Calculated properties

* gas-phase dissociation ZnMe(SiH3)⁻ → ZnMe⁻ + SiH3: ωB97M-V//ωB97X-D3(BJ) (remark: not checked against measurements; the ion is at best metastable) dissociation energy at 0 K 2.13 eV
* H⁻ + H2CS dissociation channel of isolated CH2SH⁻, parent molecule: sulfanylmethyl radical: ωB97M-V//ωB97X-D3(BJ) (remark: not checked against measurements) dissociation energy at 0 K 1.66 eV
* the gas-phase dissociation SiH2(NH2)⁻ → SiH2⁻ + NH2: ωB97M-V//ωB97X-D3(BJ) (remark: not checked against measurements) dissociation energy at 0 K 3.41 eV
* the gas-phase dissociation Ru(CO)2⁺ → Ru(CO) + CO⁺: ωB97M-V//ωB97X-D3(BJ) (remark: not checked against measurements; unsure, as CCSD(T) disagrees) dissociation energy at 0 K 8.53 eV
* gas-phase fragmentation Si(SiH3)⁺ → SiH3⁺ + Si: ωB97M-V//ωB97X-D3(BJ) (remark: not checked against measurements) dissociation energy at 0 K 3.02 eV
* the gas-phase dissociation SbMe2(iPr)⁺ → SbMe2⁺ + iPr: ωB97M-V//ωB97X-D3(BJ) (remark: not checked against measurements) dissociation energy at 0 K 2.04 eV
* gas-phase dissociation MoCl(OEt)⁺ → MoCl + OEt⁺ (rearranged): ωB97M-V//ωB97X-D3(BJ) (remark: not checked against measurements) dissociation energy at 0 K 2.45 eV
* gas-phase reaction SiF(NH2)⁻ → SiF⁻ + NH2: ωB97M-V//ωB97X-D3(BJ) (remark: not checked against measurements; the ion is at best metastable) dissociation energy at 0 K 3.55 eV
* breakup of the free negative ion IrClBr3⁻ into IrClBr2⁻ and Br fragments: ωB97M-V//ωB97X-D3(BJ) (remark: not checked against measurements; a ground state's spin is unsure) dissociation energy at 0 K 2.71 eV
* the gas-phase dissociation CFCl⁺ → CF + Cl⁺: ωB97M-V//ωB97X-D3(BJ) (remark: not checked against measurements) dissociation energy at 0 K 6.33 eV
* the gas-phase dissociation COBr2⁺ (in loosely held pieces) → COBr⁺ + Br: ωB97M-V//ωB97X-D3(BJ) (remark: not checked against measurements) dissociation energy at 0 K 0.22 eV
* gas-phase dissociation Ti(C5Me5)(OMe)2⁺ → Ti(C5Me5)(OMe) + OCH3⁺ (rearranged): ωB97M-V//ωB97X-D3(BJ) (remark: not checked against measurements) dissociation energy at 0 K 5.60 eV
* gas-phase dissociation Ir(EtCp)2⁺ → Ir(EtCp) + EtCp⁺: ωB97M-V//ωB97X-D3(BJ) (remark: not checked against measurements; a ground state's spin is unsure) dissociation energy at 0 K 8.78 eV
* the gas-phase dissociation CrOF⁺ → CrF + O⁺: ωB97M-V//ωB97X-D3(BJ) (remark: not checked against measurements) dissociation energy at 0 K 9.23 eV
* gas-phase dissociation PEt⁻ → P + C2H5⁻: ωB97M-V//ωB97X-D3(BJ) (remark: not checked against measurements) dissociation energy at 0 K 3.66 eV
* reaction WOI2⁺(g) → WI2⁺(g) + O(g): ωB97M-V//ωB97X-D3(BJ) (remark: not checked against measurements) dissociation energy at 0 K 6.98 eV